We ran r2SCAN+rVV10 on the (102) surface of TlAgMg3Te5 (space group P1) and found that its E_surf is 0.42 J m⁻².
We ran r2SCAN+rVV10 on a (0001) slab of Mg2IrGa (space group P63/mmc) and found that its E_surf is 1.05 J m⁻².
We ran DFT-r2SCAN on Sc2Zr2Mn3Ni3Ru2 (space group P-6m2) and found that its mean formation energy of a set of vacancies is 2.10 eV.
When Li13Pd10H13 (space group Pmmm) is calculated with DFT-r2SCAN, the formation energy is -0.40 eV per atom.
We ran rev-vdW-DF2 on InSe (space group C2/m) and found that its mass density is 5.33 g/cm³ and its energy above the convex hull of competing phases is 34 meV atom⁻¹. In experiments on InSe (rhombohedral, R3m), the density is 5.53 g/cm³.
When a (2 0 -1) slab of FeCr2S4 (space group C2/m) is calculated with DFT-r2SCAN (remark: on (20−1), C next to Cr, H to S), the dissociation barrier of adsorbed CH4 (r2SCAN) is 1.67 eV, the kinetic barrier to dissociative adsorption of CH4 gas with the r2SCAN meta-GGA is 1.56 eV, the CH4 dissociated-state energy with the fragments next to each other (r2SCAN meta-GGA) is 1.15 eV and the CH4 dissociation TS energy (r2SCAN) is 1.56 eV.
We ran DFT-r2SCAN on CaSi2S5 (space group C2/m) and found that its G-modulus is 8 GPa and its Young's modulus E is 20 GPa.
When LiMoSe2 (space group P-1) is calculated with r2SCAN+rVV10, the mass density is 6.15 g/cm³, the energy above the convex hull of competing phases is 92 meV atom⁻¹ and the cohesive energy is 4.13 eV per atom.
We ran DFT-r2SCAN on BaCuAl (space group P213) and found that its magnetic moment is 0.00 μ_B/atom.
We ran r2SCAN+rVV10 on NiNb7S16 (space group P21/m) and found that its site magnetic moment (max.) is 0.43 Bohr magnetons, its magnetisation μ0M is 0.00 T and its energy of the lowest non-ferromagnetic order relative to the ferromagnetic state is -17.7 meV per magnetic atom.
We ran DFT-r2SCAN on Mo3Zn (space group Pm-3n) and found that its formation energy is 0.03 eV per atom.
We ran r2SCAN+U+rVV10 on CuSe2O6 (space group Cc) (remark: the magnetic order is undecided) and found that its magnetic moment is 0.11 μ_B/atom.
We ran HSE06 (on a learned potential's structures, which DFT didn't relax again where its forces were small, with any size correction from that potential's own relaxations, and in HSE06's lattice) on ZnSn2O5 (space group Cmcm) (ion: Cu, by: interstitial, directions: 1) and found that its copper interstitial migration energy along the most favorable pathway (HSE06) is 1.37 eV.
We ran band alignment in G0W0 (on r2SCAN's bands) on a (0001) slab of Li2HfI6 (space group R-3) and found that its E_vac − E_VBM at the G0W0 level is 7.72 eV and its E_vac − E_CBM (G_0W_0) is 3.79 eV.
We ran DFT-r2SCAN on the (001) surface of ScGa7N8 (space group Cm) and found that its E_surf is 1.71 J m⁻².
When MoSi6PSe8S8 (space group P1) is calculated with r2SCAN+rVV10, the formation energy is -0.48 eV per atom.